Task: estimate the r2SCAN result for an O atom (bonded to 1 In, 1 Ga and 1 Zn; 2.46 Å from the defect) at interstitial H (charge +1; as a hydroxyl; nearest metals Zn at 2.3 Å, Ga at 2.5 Å, Zn at 2.5 Å, In at 2.7 Å and Ga at 2.9 Å) in amorphous In-Ga-Zn oxide (In:Ga:Zn = 2:1:2) (remark: such values missed their lab check; a learned potential made the glass).
Answer: C_Q(¹⁷O) 5.41 MHz and η (EFG) 0.54

Q: What does r2SCAN give for an O atom (bonded to 1 Ga and 3 Zn; 3.09 Å from the defect) at an O vacancy (charge 0; the missing O was bonded to 1 Ga and 3 Zn; nearest metals Ga at 1.5 Å, Zn at 1.6 Å, Zn at 2.7 Å, Zn at 2.8 Å and Zn at 3.1 Å) in a-Ga-Zn-O (cation ratio Ga:Zn = 1:5) (remark: such values missed their lab check; a learned potential made the glass)?
A: The C_Q(¹⁷O) is -2.48 MHz and the η (EFG) is 0.84.

Task: estimate the HSE06 on r²SCAN geometries result for an O atom (bonded to 4 In at 2.14 to 2.32 Å) in amorphous multicomponent oxide with In, Ga and Zn cations in a mole ratio of 10:1:1 (undefected host, quenched structure no. 6) (remark: such values missed their lab check; a learned potential made the glass).
Answer: C_Q(¹⁷O) -2.92 MHz

Q: What does r2SCAN give for an O atom (bonded to 1 In and 2 Ga; 2.81 Å from the defect) at an O vacancy holding two H (charge +2; as one H on metal and a hydroxyl; the missing O was bonded to 2 In and 1 Ga; nearest metals Ga at 1.8 Å, In at 2.1 Å, In at 2.5 Å, Ga at 2.9 Å and Zn at 3.1 Å) in amorphous multicomponent oxide with In, Ga and Zn cations in a mole ratio of 2:3:1 (remark: such values missed their lab check; a learned potential made the glass)?
A: The C_Q(¹⁷O) is 5.73 MHz and the η (EFG) is 0.11.

Task: estimate the HSE06 on r²SCAN geometries result for an O atom (neighbours Ga at 1.85 Å (which has 4 O), Ga at 1.89 Å (4 O), Ga at 2.07 Å (5 O); 2.68 Å from the defect) at interstitial H (charge -1; as H on metal; nearest metals Ga at 1.6 Å, Ga at 2.3 Å, Ga at 3.0 Å, Ga at 3.1 Å and Ga at 3.2 Å) in amorphous Ga2O3 (remark: such values missed their lab check; a learned potential made the glass; usually not the lowest form at this charge).
Answer: C_Q(¹⁷O) 5.96 MHz and η (EFG) 0.36

Q: What does r2SCAN give for an O atom (bonded to 1 In and 2 Ga at 1.85 to 2.07 Å) in amorphous multicomponent oxide with In, Ga and Zn cations in a mole ratio of 1:4:1 (undefected host, quenched structure no. 6) (remark: such values missed their lab check; a learned potential made the glass)?
A: The C_Q(¹⁷O) is 5.95 MHz and the η (EFG) is 0.23.

Q: What does r2SCAN give for an O atom (bonded to 2 In and 1 Ga; 3.14 Å from the defect) at an O vacancy (charge 0; the missing O was bonded to 1 In, 1 Ga and 1 Zn; nearest metals Ga at 1.7 Å, Zn at 1.9 Å, In at 2.4 Å, Zn at 3.0 Å and Zn at 3.5 Å) in amorphous multicomponent oxide with In, Ga and Zn cations in a mole ratio of 4:2:3 (remark: such values missed their lab check; a learned potential made the glass)?
A: The C_Q(¹⁷O) is 4.30 MHz and the η (EFG) is 0.09.

Task: estimate the HSE06 on r²SCAN geometries result for an O atom (bonded to 4 In; 3.44 Å from the defect) at an O vacancy with one H 4.2 Å away (charge -1; as H on metal; the missing O was bonded to 1 In and 2 Ga; the metals nearest to the vacant site are Zn at 1.7 Å, In at 1.8 Å, In at 2.3 Å, In at 2.4 Å and Ga at 3.5 Å) in amorphous multicomponent oxide with In, Ga and Zn cations in a mole ratio of 4:1:1 (remark: such values missed their lab check; a learned potential made the glass; metals trap two of the electrons, and in HSE06 such forms are almost never as stable as charge +1).
Answer: C_Q(¹⁷O) 0.81 MHz

Q: What does r2SCAN give for an O atom (bonded to 1 Ga and 2 Zn at 1.83 to 1.97 Å) (the higher in coupling of 2 such) in amorphous multicomponent oxide with In, Ga and Zn cations in a mole ratio of 1:3:6 (undefected host, quenched structure no. 8) (remark: such values missed their lab check; a learned potential made the glass)?
A: The C_Q(¹⁷O) is 4.23 MHz and the η (EFG) is 0.25.

Q: What does LAK on r²SCAN geometries give for an O atom (bonded to 1 In and 2 Ga; 3.39 Å from the defect) at an O vacancy (charge +2; the missing O was bonded to 1 In and 3 Ga; nearest metals Ga at 1.8 Å, Ga at 2.3 Å, In at 2.8 Å, Ga at 3.2 Å and Ga at 3.5 Å) in a-In-Ga-O (cation ratio In:Ga = 1:2) (remark: such values missed their lab check; a learned potential made the glass)?
A: The C_Q(¹⁷O) is 6.18 MHz.

Q: What does HSE06 on r²SCAN geometries give for an O atom (bonded to 1 Ga and 3 Zn; 3.01 Å from the defect) at interstitial H (charge -1; as a hydroxyl; nearest metals Zn at 2.2 Å, Ga at 2.5 Å, Zn at 2.5 Å, Zn at 2.7 Å and Ga at 3.0 Å) in a-Ga-Zn-O (cation ratio Ga:Zn = 1:1) (remark: such values missed their lab check; a learned potential made the glass; metals trap two of the electrons)?
A: The C_Q(¹⁷O) is 3.16 MHz.

Task: estimate the LAK on r²SCAN geometries result for an O atom (bonded to 2 In and 1 Zn; to 3 In and 1 Zn without the defect; 2.44 Å from the defect) at interstitial H (charge -1; as H on metal; nearest metals In at 1.9 Å, In at 2.0 Å, Zn at 2.7 Å, In at 2.9 Å and In at 3.5 Å) in amorphous In-Zn oxide (In:Zn = 5:1) (remark: such values missed their lab check; a learned potential made the glass; usually not the lowest form at this charge; includes a lasting rearrangement of the glass; the sign means little, as η is near 1).
Answer: C_Q(¹⁷O) 2.81 MHz

Task: estimate the HSE06 on r²SCAN geometries result for an O atom (bonded to 2 In and 2 Zn; 3.83 Å from the defect) at interstitial H (charge +1; as a hydroxyl; nearest metals Zn at 2.3 Å, Zn at 2.4 Å, In at 2.6 Å, In at 2.8 Å and In at 2.9 Å) in a-In-Zn-O (cation ratio In:Zn = 1:3) (remark: such values missed their lab check; a learned potential made the glass).
Answer: C_Q(¹⁷O) -1.53 MHz

Task: estimate the HSE06 on r²SCAN geometries result for an O atom (bonded to 2 Ga and 1 Zn at 1.82 to 1.88 Å) in a-Ga-Zn-O (cation ratio Ga:Zn = 2:1) (undefected host, quenched structure no. 7) (remark: such values missed their lab check; a learned potential made the glass).
Answer: C_Q(¹⁷O) 4.74 MHz

Q: What does HSE06 on r²SCAN geometries give for an O atom (bonded to 1 In and 3 Zn; 2.80 Å from the defect) at an O vacancy holding one H (charge -1; as H on metal; the missing O was bonded to 1 In and 3 Zn; nearest metals Zn at 2.2 Å, Zn at 2.2 Å, Zn at 2.2 Å, In at 2.3 Å and Zn at 2.7 Å) in amorphous In-Zn oxide (In:Zn = 1:1) (remark: such values missed their lab check; a learned potential made the glass; it may ionize in a larger cell; metals trap two of the electrons, and in HSE06 such forms are almost never as stable as charge +1; the sign means little, as η is near 1)?
A: The C_Q(¹⁷O) is -2.75 MHz.

Task: estimate the HSE06 on r²SCAN geometries result for an O atom (bonded to 3 In and 1 Ga at 1.86 to 2.65 Å) in amorphous multicomponent oxide with In, Ga and Zn cations in a mole ratio of 3:1:1 (undefected host, quenched structure no. 6) (remark: such values missed their lab check; a learned potential made the glass; the sign means little, as η is near 1).
Answer: C_Q(¹⁷O) 2.37 MHz

Q: What does HSE06 on r²SCAN geometries give for an O atom (bonded to 3 In and 1 Zn at 2.01 to 2.29 Å) in amorphous multicomponent oxide with In, Ga and Zn cations in a mole ratio of 5:1:3 (undefected host, quenched structure no. 5) (remark: such values missed their lab check; a learned potential made the glass)?
A: The C_Q(¹⁷O) is 2.09 MHz.

Task: estimate the LAK on r²SCAN geometries result for an O atom (bonded to 1 In, 1 Ga and 2 Zn; 2.51 Å from the defect) at interstitial H (charge -1; as H on metal; nearest metals In at 1.8 Å, Ga at 2.2 Å, Zn at 2.6 Å, Zn at 2.7 Å and Ga at 2.9 Å) in amorphous multicomponent oxide with In, Ga and Zn cations in a mole ratio of 5:1:6 (remark: such values missed their lab check; a learned potential made the glass; usually not the lowest form at this charge; the sign means little, as η is near 1).
Answer: C_Q(¹⁷O) 1.54 MHz

Task: estimate the r2SCAN result for an O atom (bonded to 1 In and 3 Zn at 1.93 to 2.13 Å) in amorphous multicomponent oxide with In, Ga and Zn cations in a mole ratio of 1:1:2 (undefected host, quenched structure no. 7) (remark: such values missed their lab check; a learned potential made the glass).
Answer: C_Q(¹⁷O) 2.07 MHz and η (EFG) 0.47

Task: estimate the HSE06 on r²SCAN geometries result for an O atom (bonded to 2 In and 2 Ga; 3.40 Å from the defect) at interstitial H (charge +1; as a hydroxyl; nearest metals Zn at 2.5 Å, Zn at 2.5 Å, In at 2.6 Å, In at 2.7 Å and In at 2.8 Å) in amorphous multicomponent oxide with In, Ga and Zn cations in a mole ratio of 1:3:2 (remark: such values missed their lab check; a learned potential made the glass).
Answer: C_Q(¹⁷O) -2.91 MHz

Task: estimate the LAK on r²SCAN geometries result for an O atom (bonded to 2 Ga and 1 Zn; 3.37 Å from the defect) at interstitial H (charge -1; as H on metal; nearest metals Ga at 1.5 Å, Zn at 2.3 Å, Ga at 3.1 Å, Ga at 3.2 Å and Ga at 3.2 Å) in amorphous multicomponent oxide with In, Ga and Zn cations in a mole ratio of 1:2:1 (remark: such values missed their lab check; a learned potential made the glass; usually not the lowest form at this charge).
Answer: C_Q(¹⁷O) -3.30 MHz

Q: What does HSE06 on r²SCAN geometries give for an O atom (bonded to 1 In and 2 Ga; 3.10 Å from the defect) at an O vacancy holding one H (charge -1; as H on metal; the missing O was bonded to 1 In and 2 Ga; nearest metals Ga at 1.4 Å, Ga at 1.6 Å, In at 2.4 Å, Ga at 2.9 Å and Ga at 3.4 Å) in a-In-Ga-O (cation ratio In:Ga = 1:5) (remark: such values missed their lab check; a learned potential made the glass; metals trap two of the electrons, and in HSE06 such forms are almost never as stable as charge +1)?
A: The C_Q(¹⁷O) is 6.44 MHz.

Q: What does HSE06 on r²SCAN geometries give for an O atom (bonded to 1 In and 3 Zn at 1.94 to 2.19 Å) in amorphous multicomponent oxide with In, Ga and Zn cations in a mole ratio of 2:1:3 (undefected host, quenched structure no. 3) (remark: such values missed their lab check; a learned potential made the glass)?
A: The C_Q(¹⁷O) is 1.43 MHz.

Task: estimate the r2SCAN result for an O atom (bonded to 3 In; 2.35 Å from the defect) at an O vacancy (charge +2; the missing O was bonded to 4 In; nearest metals In at 2.1 Å, In at 2.3 Å, In at 2.5 Å, In at 2.6 Å and In at 3.3 Å) in a-In-Zn-O (cation ratio In:Zn = 2:1) (remark: such values missed their lab check; a learned potential made the glass).
Answer: C_Q(¹⁷O) 4.90 MHz and η (EFG) 0.77

Task: estimate the LAK on r²SCAN geometries result for an O atom (bonded to 3 In and 1 Ga; 2.83 Å from the defect) at two interstitial H from a split H2 (charge 0; as one H on metal and a hydroxyl; the metals nearest to either H are In at 1.7 Å, Ga at 2.5 Å, In at 2.7 Å, In at 2.8 Å and In at 3.0 Å) in a-In-Ga-O (cation ratio In:Ga = 2:1) (remark: such values missed their lab check; a learned potential made the glass).
Answer: C_Q(¹⁷O) -1.41 MHz

Task: estimate the LAK on r²SCAN geometries result for an O atom (bonded to 3 Ga; 2.72 Å from the defect) at an O vacancy holding one H (charge -1; as H on metal; the missing O was bonded to 3 Ga; nearest metals Ga at 1.6 Å, Ga at 1.7 Å, Ga at 2.1 Å, Ga at 3.2 Å and Ga at 3.6 Å) in a-Ga-Zn-O (cation ratio Ga:Zn = 5:1) (remark: such values missed their lab check; a learned potential made the glass; metals trap two of the electrons).
Answer: C_Q(¹⁷O) 4.45 MHz

Q: What does r2SCAN give for an O atom (bonded to 2 In and 2 Zn; 2.28 Å from the defect) at an O vacancy holding two H (charge 0; as two H on metals; the missing O was bonded to 1 In, 1 Ga and 2 Zn; nearest metals Ga at 1.8 Å, Zn at 2.1 Å, In at 2.4 Å, Zn at 2.6 Å and Ga at 3.3 Å) in amorphous multicomponent oxide with In, Ga and Zn cations in a mole ratio of 1:1:4 (remark: such values missed their lab check; a learned potential made the glass)?
A: The C_Q(¹⁷O) is 2.36 MHz and the η (EFG) is 0.56.

Q: What does LAK on r²SCAN geometries give for an O atom (bonded to 3 In and 1 Zn; 3.45 Å from the defect) at an O vacancy holding one H (charge +1; as H on metal; the missing O was bonded to 1 In, 1 Ga and 1 Zn; nearest metals Zn at 1.8 Å, In at 2.0 Å, Ga at 2.5 Å, Ga at 3.3 Å and In at 3.7 Å) in amorphous InGaZnO4 quenched at 3 K/ps (remark: such values missed their lab check; a learned potential made the glass)?
A: The C_Q(¹⁷O) is 2.15 MHz.

Q: What does HSE06 on r²SCAN geometries give for an O atom (bonded to 3 In and 2 Zn at 2.06 to 2.44 Å) in a-In-Zn-O (cation ratio In:Zn = 1:2) (undefected host, quenched structure no. 7) (remark: such values missed their lab check; a learned potential made the glass)?
A: The C_Q(¹⁷O) is 1.36 MHz.

Q: What does HSE06 on r²SCAN geometries give for an O atom (bonded to 1 In and 2 Ga; 2.16 Å from the defect) at interstitial H (charge -1; as a hydroxyl; nearest metals In at 2.6 Å, Ga at 2.7 Å, In at 2.8 Å, Ga at 2.8 Å and In at 2.8 Å) in amorphous multicomponent oxide with In, Ga and Zn cations in a mole ratio of 2:2:1 (remark: such values missed their lab check; a learned potential made the glass; metals trap two of the electrons, and in HSE06 such forms are almost never as stable as charge +1; includes a lasting rearrangement of the glass)?
A: The C_Q(¹⁷O) is -4.70 MHz.

Q: What does HSE06 on r²SCAN geometries give for an O atom (bonded to 3 In and 1 Ga at 1.91 to 2.25 Å) in a-In-Ga-O (cation ratio In:Ga = 3:1) (undefected host, quenched structure no. 8) (remark: such values missed their lab check; a learned potential made the glass)?
A: The C_Q(¹⁷O) is -2.44 MHz.

Task: estimate the HSE06 on r²SCAN geometries result for an O atom (bonded to 1 In and 3 Zn; 3.76 Å from the defect) at interstitial H (charge -1; as a hydroxyl; nearest metals Zn at 2.3 Å, Zn at 2.3 Å, Zn at 2.5 Å, Zn at 2.5 Å and In at 2.6 Å) in a-In-Zn-O (cation ratio In:Zn = 1:5) (remark: such values missed their lab check; a learned potential made the glass; it may ionize in a larger cell; metals trap two of the electrons, and in HSE06 such forms are almost never as stable as charge +1).
Answer: C_Q(¹⁷O) -3.41 MHz